a-In-Ti-O (In:Ti = 5:1) containing an H_i defect, N = 155 atoms, sample 2, E_F − E_CBM = 0, with respect to ½H2 by HSE06 (remark: a learned potential made the glass; the activation energy is too high, to judge by measurements on In-Ga-Zn oxides) -> lowest formation energy plus long-range migration barrier (charge +1) 0.24 eV